First-principles data

## Pt2CuAl (space group P4/mmm), +1% biaxial strain in the (100) plane, other dimensions held
PBE results
average nearest-neighbour interatomic distance: 2.679 Å
shortest Al–neighbor distance in the first coordination shell: 2.679 Å
maximum distance from Al to its first-shell neighbors: 2.841 Å

## GeZrO4 (space group No. 115), keeping the HfZrO4 lattice
PBE results
average nearest-neighbour interatomic distance: 2.013 Å
average distance from the Ge site to its 4 nearest neighbors: 1.996 Å

## TaNb2VO10 (space group No. 81), -1.2% equibiaxial strain in (001)
MACE-MPA-0 (machine-learned potential) results
average volume per atom: 14.4 Å³/atom

## CuAu-ordered GaAlN2 (space group P-4m2), -1.5% uniaxial strain along [001]
GW (G0W0@PBE) results
computed bandgap: 4.16 eV

## SnGeSb4S8 (space group R-3m)
r2SCAN results
remark: doubtful
hole conductivity effective mass (directional harmonic mean): 0.503 m0

## Ta3WSi8 (space group No. 71)
PBE results
average DOS within approximately ±0.4 eV of the Fermi level: 0.251 states/eV per atom

## LaPb2TaO6 (space group No. 12), -2.4% equibiaxial strain in (001)
PBEsol results
effective mass of electrons: 0.37 m0

## ordered Hf0.75Zr0.25O2 (space group No. 25)
HSE06@PBE results
computed bandgap: 6.41 eV

## ordered Mg0.5Zn0.5O (space group No. 160), -1.2% equibiaxial strain in (0001)
PBEsol results
min. optical phonon freq. at Γ (imag. as negative): 111.1 1/cm
ε_∞ (isotropic average): 3.878
long-wavelength refractive index n_∞ averaged over polarisation directions: 1.969
birefringence Δn (n_e − n_o): -0.035

## MoSTe (space group No. 160)
PET-OMAD-S+D3(BJ) (machine-learned potential) results
average volume per atom: 19.0 Å³/atom

## half-Heusler ThNiSn
PBEsol results
ν (Hill average): 0.294
v_L (polycrystal): 4.252 km s⁻¹
polycrystalline transverse sound velocity: 2.295 km s⁻¹
Debye temperature from elastic constants: 268.8 K

## LaCrGe2 (space group No. 63)
PBEsol results
average volume per atom: 20.7 Å³/atom